Computed values

Formula; Space group; Method; σ_abs/V for a small spherical nanoparticle in water at λ = 400–700 nm [μm²/μm³]; σ_abs/V for a small spherical nanoparticle in water at λ = 700–1350 nm [μm²/μm³]
Pt2SiZr; Cmcm, #63; r²SCAN; 9.8; 4.1
Ag2BaSn2; C2/m, #12; r²SCAN; 19; 10
Ba2AuGe3; P-6m2; r²SCAN; 20; 6.3
MgAgAu14; P4/mmm; r²SCAN; 31; 1.0
Sr2PtAu3Ga4; P-4m2; r²SCAN; 25; 4.2
Ca4In5La; P4/mmm, #123; r²SCAN; 21; 5.8
AgPtZn4; C2/m, #12; r²SCAN; 18; 3.3
BaLaMg2Ru; P4/mmm; r²SCAN; 23; 12
KLi2Ga2Ge2; R-3m; r²SCAN; 9.9; 2.4
Ag4LaPd; F-43m, #216; r²SCAN; 26; 6.1
GaHfIrPd; I-4m2, #119; r²SCAN; 10; 3.4
B6O12Ra2Yb; R-3, #148; r²SCAN; 2.4; 2.4
C2Sc3Sn2Zr; P3m1, #156; r²SCAN; 16; 5.0
CaNi4Si6; I-42m, #121; r²SCAN; 11; 6.5
Al5Ba2Ca3Sn; P-6m2, #187; r²SCAN; 18; 5.0
Pt2YZn2; I4/mmm, #139; r²SCAN; 22; 4.7
PdS8Ti4; F-43m, #216; r²SCAN; 18; 6.4
IrRhW2; Pmmm, #47; r²SCAN; 8.5; 4.2
BaGaSi; P63/mmc, #194; r²SCAN; 12; 7.6
S2Y4Zn; Cmcm, #63; r²SCAN; 25; 8.6
PdPt3B2; Pm; r²SCAN; 14; 7.3
AuPu2Tc; P4/mmm, #123; r²SCAN; 12; 3.9
LiCoAs; P4/nmm; r²SCAN; 18; 8.4
Cu3TaZn2; P4/mmm, #123; r²SCAN; 23; 2.4